Simulation summary

| Compound | Space group | Theory | Poisson's ratio (Voigt–Reuss–Hill average) | Longitudinal wave velocity of the polycrystalline aggregate [km/s] | vt (polycrystal) [km/s] | ΘD (elastic) [K] |
|---|---|---|---|---|---|---|
| AuBiAs | P2_13, cubic | HSE06 | 0.366 | 3.250 | 1.493 | 174.1 |
| Heusler TiFe2Ge | - | r²SCAN | 0.239 | 7.280 | 4.265 | 618.2 |